{"compound": "Cs2PdIrO6", "space_group": "P-3m1", "method": "r2SCAN shifted to the HSE06 gap", "ordinary refractive index at 589 nm": 2.34, "refractive index nc at 589 nm": 3.53}
{"compound": "Tl2UPuBr8", "space_group": "P2/m", "method": "r2SCAN+U shifted to the HSE06 gap", "refractive index at 589 nm for light polarized along b": 1.69, "index of refraction at 37° to the a-axis for a wavelength of 589 nm": 1.82, "index of refraction at 589 nm for light polarized 38° from the c-axis": 1.93}
{"compound": "Li4SnSb2", "space_group": "R-3m", "method": "r2SCAN shifted to the HSE06 gap", "ordinary refractive index at 589 nm": 5.00, "refractive index nc at 589 nm": 5.31}
{"compound": "C11H6AgNO4", "space_group": "P-1", "method": "r2SCAN+rVV10 shifted to the HSE06 gap", "index of refraction at 25° to the a-axis for a wavelength of 589 nm": 1.68, "refractive index at 589 nm in a direction 32° from the b axis": 2.03, "index of refraction at 589 nm for light polarized 26° from the c-axis": 2.29}
{"compound": "C8H32Mg2N2O24", "space_group": "P-1", "method": "r2SCAN+rVV10 shifted to the HSE06 gap", "index of refraction at 589 nm for light polarized 22° from the c-axis": 1.51, "refractive index at 589 nm in a direction 39° from the b axis": 1.61, "refractive index at 589 nm in a direction 51° from the b axis": 1.63}
{"compound": "C13H19BO3", "space_group": "P-1", "method": "r2SCAN+rVV10 shifted to the HSE06 gap", "index of refraction at 589 nm for light polarized 41° from the c-axis": 1.55, "index of refraction at 589 nm for light polarized 52° from the c-axis": 1.76, "refractive index at 589 nm in a direction 35° from the b axis": 1.80}
{"compound": "KCeSiS4", "space_group": "P21", "method": "r2SCAN+rVV10 shifted to the HSE06 gap", "refractive index at 589 nm for light polarized nearly perpendicular to the ab plane": 2.00, "refractive index at 589 nm for light polarized along b": 2.04, "index of refraction at 4° to the a-axis for a wavelength of 589 nm": 2.08}
{"compound": "C12H12CdI2N2", "space_group": "C2/c", "method": "r2SCAN+rVV10 shifted to the HSE06 gap", "index of refraction at 589 nm for light polarized 37° from the c-axis": 1.77, "refractive index at 589 nm for light polarized along b": 1.98, "index of refraction at 46° to the a-axis for a wavelength of 589 nm": 2.21}
{"compound": "C10H22O2Sn", "space_group": "P-1", "method": "r2SCAN+rVV10 shifted to the HSE06 gap", "refractive index at 589 nm for light polarized nearly perpendicular to the ab plane": 1.67, "refractive index at 589 nm in a direction 9° from the b axis": 1.67, "refractive index (589 nm, nearly ⊥ bc plane)": 1.71}
{"compound": "MgGaAs", "space_group": "C2", "method": "r2SCAN shifted to the HSE06 gap", "refractive index at 589 nm for light polarized along b": 2.68, "index of refraction at 7° to the a-axis for a wavelength of 589 nm": 3.94, "refractive index at 589 nm for light polarized nearly perpendicular to the ab plane": 5.18}
{"compound": "Cs2CdI2Cl2", "space_group": "I4/mmm", "method": "r2SCAN shifted to the HSE06 gap+SOC", "ordinary refractive index at 589 nm": 1.86, "refractive index nc at 589 nm": 1.97}
{"compound": "CrAsSe", "space_group": "Pca21", "method": "r2SCAN shifted to the HSE06 gap", "index of refraction along a at a wavelength of 589 nm": 4.85, "refractive index at 589 nm for light polarized along b": 4.98, "refractive index nc at 589 nm": 4.77}
{"compound": "RbGd2CuS4", "space_group": "Cmcm", "method": "r2SCAN shifted to the HSE06 gap", "index of refraction along a at a wavelength of 589 nm": 2.56, "refractive index at 589 nm for light polarized along b": 2.48, "refractive index nc at 589 nm": 2.66}
{"compound": "SrZn2As2", "space_group": "I4/mmm", "method": "r2SCAN shifted to the HSE06 gap", "ordinary refractive index at 589 nm": 3.78, "refractive index nc at 589 nm": 4.24}
{"compound": "SrCuGaF6", "space_group": "C2", "method": "r2SCAN shifted to the HSE06 gap", "index of refraction at 35° to the a-axis for a wavelength of 589 nm": 1.48, "index of refraction at 589 nm for light polarized 32° from the c-axis": 1.51, "refractive index at 589 nm for light polarized along b": 1.52}
{"compound": "(NH4)4P2O7", "space_group": "C2/c", "method": "r2SCAN+rVV10 shifted to the HSE06 gap", "refractive index (589 nm, nearly ⊥ bc plane)": 1.51, "index of refraction at 589 nm for light polarized 5° from the c-axis": 1.52, "refractive index at 589 nm for light polarized along b": 1.52, "observed": "refractive index = 1.52 (at 589 nm, middle principal value)"}
{"compound": "Pb3Te2I2", "space_group": "C2/m", "method": "r2SCAN+rVV10 shifted to the HSE06 gap", "index of refraction at 589 nm for light polarized 22° from the c-axis": 3.60, "index of refraction at 13° to the a-axis for a wavelength of 589 nm": 4.61, "refractive index at 589 nm for light polarized along b": 5.55}
{"compound": "LiTlCe2Br8", "space_group": "P2/m", "method": "r2SCAN+U shifted to the HSE06 gap", "index of refraction at 38° to the a-axis for a wavelength of 589 nm": 1.77, "refractive index at 589 nm for light polarized along b": 1.85, "index of refraction at 589 nm for light polarized 42° from the c-axis": 1.85}
{"compound": "MnGe2Br6", "space_group": "C2/m", "method": "r2SCAN+U+rVV10 shifted to the HSE06 gap", "index of refraction at 34° to the a-axis for a wavelength of 589 nm": 2.34, "refractive index at 589 nm for light polarized along b": 2.45, "index of refraction at 589 nm for light polarized 48° from the c-axis": 2.46}
{"compound": "CsAu", "space_group": "Cmcm", "method": "r2SCAN shifted to the HSE06 gap", "index of refraction along a at a wavelength of 589 nm": 2.47, "refractive index at 589 nm for light polarized along b": 2.59, "refractive index nc at 589 nm": 3.75}
{"compound": "MgHgSe2", "space_group": "Cm", "method": "r2SCAN+rVV10 shifted to the HSE06 gap", "refractive index at 589 nm for light polarized along b": 2.67, "index of refraction at 589 nm for light polarized 33° from the c-axis": 2.78, "index of refraction at 56° to the a-axis for a wavelength of 589 nm": 3.89}
{"compound": "Ag2HgSnTe2S2", "space_group": "C2", "method": "r2SCAN+rVV10 shifted to the HSE06 gap", "refractive index at 589 nm for light polarized along b": 3.01, "index of refraction at 589 nm for light polarized 6° from the c-axis": 2.96, "refractive index (589 nm, nearly ⊥ bc plane)": 3.75}
{"compound": "Li2AgIBr2", "space_group": "Cmc21", "method": "r2SCAN+rVV10 shifted to the HSE06 gap", "index of refraction along a at a wavelength of 589 nm": 1.87, "refractive index at 589 nm for light polarized along b": 1.89, "refractive index nc at 589 nm": 1.90}
{"compound": "Ac(CN2)Cl", "space_group": "P21/m", "method": "r2SCAN shifted to the HSE06 gap", "refractive index at 589 nm for light polarized nearly perpendicular to the ab plane": 1.89, "refractive index at 589 nm for light polarized along b": 1.90, "index of refraction at 9° to the a-axis for a wavelength of 589 nm": 2.32}